Computed values

With r2SCAN, we obtain for SrMgB2O5(10-1) (space group #14) (terminated by half a layer of Sr, with Mg, O, O, O, B4O4, O, O, O, Mg and 2 Sr beneath) a calculated surface gap of 3.45 eV.

With r²SCAN with HSE06 band edges, we obtain for F incorporated on the O sublattice (FO) in collinsite (Ca2Mg(PO4)2·2H2O) (2i site, fractional coordinates 0.07, 0.95, 0.28, growth regime where this defect forms most readily) a formation energy E_f of the defect with charge +1 for a Fermi level at the top of the valence band of -1.96 eV and a formation energy E_f of the defect with charge -1 for a Fermi level at the top of the valence band of 6.82 eV.